tantalum lead selenide (TaPbSe2) [#187] (-3% axial strain along [11-20] at fixed cross-section) was studied in PBEsol, where its lowest optical phonon at the zone centre (negative if imaginary) equals 18.89 cm⁻¹. ordered Hf0.25Zr0.75O2 [#38] was studied in PBE (remark: doubtful), where its hole mass (harmonic mean over directions) equals 1.584 m_e.